DFT results

With r2SCAN+rVV10, we obtain for Pt₃Au₂ (No. 164) (+2% equibiaxial strain in (112̄0)) a density of states within about 0.2 eV of the Fermi energy of 0.866 states/eV per atom.

Calculations on Mg₂ZrRh₄In (No. 123) with LAK (remark: doubtful: the average over energy may be far from the value at the Fermi level itself, and can even change the other way) yield a density of states within about 0.2 eV of the Fermi energy of 0.215 states/eV per atom.

With r2SCAN, we obtain for CaCuAl₄Ge₂ (No. 166) a density of states within about 0.2 eV of the Fermi energy of 0.193 states/eV per atom.

With PBEsol, we obtain for V₂IrC (No. 160) (uniaxial ε_[112̄0] = +1%, ε⊥ = 0) a density of states within about 0.2 eV of the Fermi energy of 0.591 states/eV per atom, a mean magnitude of the group velocity on the Fermi surface of 3.036 10⁵ m/s, a ΔE vs. the undeformed cell of 1.795 meV per atom and a stress along the uniaxial loading direction (positive for tension) of 4.916 GPa.